{"formula": "wurtzite AlN", "sg": "P63mc", "case": "Be on Al's site next to Ge on Al's site, charge +1, spin 1/2, about C1 symmetry, nucleus: Al with 4 N at 1.86 to 1.90 Å, 1.89 Å from the atom with the most spin", "xc": "PBEsol on HSE06 geometries", "remark": "the isotropic part lacks core polarization", "isotropic hyperfine parameter a for ²⁷Al [MHz]": -21.4, "²⁷Al dipolar hyperfine coupling b (A_∥ = a_iso + 2b) [MHz]": 0.77}
{"formula": "4H-CSi", "case": "aluminum incorporated on the silicon sublattice complexed with magnesium incorporated on the silicon sublattice, 4H polytype, charge -1, spin 1, on the hexagonal site of Si and the quasi-cubic site of Si, about Cs symmetry, nucleus: Al with 4 C at 1.96 to 1.99 Å, part of the defect, 1.96 Å from the atom with the most spin", "xc": "r2SCAN on HSE06 geometries", "remark": "the isotropic part lacks core polarization", "isotropic hyperfine parameter a for ²⁷Al [MHz]": -12.8, "²⁷Al dipolar hyperfine coupling b (A_∥ = a_iso + 2b) [MHz]": 1.50}
{"formula": "α-Al2O3", "sg": "R-3c", "case": "C on O's site next to Ca on Al's site, charge -1, spin 1, about C1 symmetry, nucleus: Al with 5 O at 1.87 to 2.03 Å and 1 C at 1.91 Å, 1.91 Å from the atom with the most spin", "xc": "DD-PBE0 on HSE06 geometries", "remark": "the isotropic part lacks core polarization", "isotropic hyperfine parameter a for ²⁷Al [MHz]": -32.9, "²⁷Al dipolar hyperfine coupling b (A_∥ = a_iso + 2b) [MHz]": 1.03}
{"formula": "ordered Hf₀.₅Zr₀.₅O₂", "sg": "Pc, No. 7", "case": "aluminum incorporated on the hafnium sublattice complexed with an interstitial hydrogen atom, polar orthorhombic phase, Hf and Zr in alternate (001) planes, charge +1, spin 1/2, about C1 symmetry, nucleus: Al with 6 O at 1.86 to 2.14 Å and 1 H at 2.13 Å, part of the defect, 2.14 Å from the atom with the most spin", "xc": "r2SCAN on HSE06 geometries", "remark": "a lower, rearranged state exists; the isotropic part lacks core polarization", "isotropic hyperfine parameter a for ²⁷Al [MHz]": -12.5, "²⁷Al dipolar hyperfine coupling b (A_∥ = a_iso + 2b) [MHz]": 0.81}